Crystal & Space group & System & Functional & Remark & Result \\
\hline
trigonal AgGaP₂Se₆ & P-31c, No. 163 & selenium-site oxygen, optimal growth conditions for forming the defect & r2SCAN+rVV10 with HSE06 band edges & - & formation energy at the VBM for charge state +1 0.85 eV; formation energy at the VBM for charge state 0 0.96 eV; formation energy at the VBM for charge state -1 2.59 eV; formation energy at the VBM for charge state -2 4.20 eV \\
Sr9Cu2Zn4O14 & C2/m & Fe on Zn's site, site 4i at 0.39 0 0.8, in the growth that favours it most & r2SCAN with HSE06 band edges & - & formation energy at the VBM for charge state +1 -1.41 eV; formation energy at the VBM for charge state 0 1.22 eV \\
orthorhombic W₂O₃(PO₄)₂ & Pnma, No. 62 & oxygen-site vacancy, Wyckoff position 4c at (0.33, 0.25, 0.52), growth conditions giving the defect its lowest formation energy & r2SCAN with HSE06 band edges & further charges may be stable & formation energy at the VBM for charge state +2 -5.19 eV; formation energy at the VBM for charge state +1 -2.08 eV \\
orthorhombic ordered CdSe₀.₇₅S₀.₂₅ & Pmn2₁, No. 31 & sulfur-site vacancy, optimal growth conditions for forming the defect & r2SCAN+rVV10 with HSE06 band edges & further charges may be stable & formation energy at the VBM for charge state +2 -0.48 eV; formation energy at the VBM for charge state +1 0.87 eV; formation energy at the VBM for charge state 0 1.15 eV \\
trigonal Ca₃SeS₂ & P-3m1, No. 164 & calcium self-interstitial, optimal growth conditions for forming the defect & r2SCAN with HSE06 band edges & further charges may be stable & formation energy at the VBM for charge state +2 -0.98 eV; formation energy at the VBM for charge state +1 1.94 eV; formation energy at the VBM for charge state 0 5.00 eV \\
cubic ordered GaAs₀.₈₇₅P₀.₁₂₅ & F-43m, No. 216 & arsenic on the phosphorus site, optimal growth conditions for forming the defect & r2SCAN with HSE06 band edges & - & formation energy at the VBM for charge state 0 -0.09 eV \\
cubic NaBa₄Sb₃O₁₂ & Im-3m, No. 229 & barium-site vacancy, optimal growth conditions for forming the defect & r2SCAN with HSE06 band edges & - & formation energy at the VBM for charge state +2 4.62 eV; formation energy at the VBM for charge state 0 5.43 eV; formation energy at the VBM for charge state -1 5.49 eV; formation energy at the VBM for charge state -2 6.47 eV \\
monoclinic CdPtGeO₅ & C2/c, No. 15 & oxygen-site vacancy, at (0.11, 0.21, 0.62), Wyckoff 8f, μ_i from equilibrium with the crystal's decomposition phases & r2SCAN with HSE06 band edges & further charges may be stable & formation energy at the VBM for charge state 0 2.40 eV; formation energy at the VBM for charge state -1 4.00 eV; formation energy at the VBM for charge state -2 6.23 eV \\
tetragonal MgGeN₂ & I-42d, No. 122 & germanium-site antimony, in equilibrium with the host's decomposition products & r2SCAN with HSE06 band edges & - & formation energy at the VBM for charge state +1 -0.03 eV \\
rhombohedral InGeSe & R-3m, No. 166 & germanium-site vacancy, optimal growth conditions for forming the defect & r2SCAN+rVV10 with HSE06 band edges & - & formation energy at the VBM for charge state -1 2.63 eV; formation energy at the VBM for charge state -2 3.10 eV; formation energy at the VBM for charge state -3 4.71 eV \\
monoclinic Cd₃(AsO₄)₂ & P2₁/c, No. 14 & oxygen self-interstitial, optimal growth conditions for forming the defect & r2SCAN with HSE06 band edges & - & formation energy at the VBM for charge state +2 0.98 eV; formation energy at the VBM for charge state +1 1.49 eV; formation energy at the VBM for charge state 0 2.55 eV; formation energy at the VBM for charge state -1 4.72 eV; formation energy at the VBM for charge state -2 7.12 eV \\
tetragonal LaCuOSe & P4/nmm, No. 129 & lanthanum-site vacancy, optimal growth conditions for forming the defect & r2SCAN with HSE06 band edges & further charges may be stable & formation energy at the VBM for charge state -3 3.64 eV \\